DFT results

* Zr3Au2Ga4 (C2/m): r²SCAN elastic constant (C11) 224 GPa, elastic constant (C12) 104 GPa, elastic constant (C13) 72.6 GPa, elastic constant (C22) 231 GPa, elastic constant (C23) 96.9 GPa, elastic constant (C33) 211 GPa
* Ag2PdCr2S6 (#12): r²SCAN elastic constant (C46) 1.4 GPa
* HfCl4 (#13): r2SCAN+rVV10 elastic constant (C46) -3.0 GPa
* MnPd14Sb (#123): r²SCAN elastic constant (C11) 254 GPa, elastic constant (C12) 107 GPa, elastic constant (C13) 163 GPa, elastic constant (C33) 205 GPa, elastic constant (C44) 75.4 GPa, elastic constant (C66) 22.3 GPa
* CaYIr2Al (Imm2): r²SCAN elastic constant (C44) 28.7 GPa, elastic constant (C55) 48.8 GPa, elastic constant (C66) 52.7 GPa
* Co2As2O5 (#2): r2SCAN+U elastic constant (C11) 130 GPa, elastic constant (C12) 34.2 GPa, elastic constant (C13) 38.8 GPa, elastic constant (C22) 73.9 GPa, elastic constant (C23) 22.1 GPa, elastic constant (C33) 81.8 GPa
* Sr2Pd6P (C2/m): r²SCAN elastic constant (C11) 147 GPa, elastic constant (C12) 70.3 GPa, elastic constant (C13) 93.6 GPa, elastic constant (C22) 156 GPa, elastic constant (C23) 79.7 GPa, elastic constant (C33) 141 GPa
* Cu3PSe3S (#8): r²SCAN elastic constant (C44) 43.8 GPa, elastic constant (C55) 44.6 GPa, elastic constant (C66) 21.6 GPa, elastic constant (C15) -0.9 GPa, elastic constant (C25) -0.1 GPa, elastic constant (C35) -1.1 GPa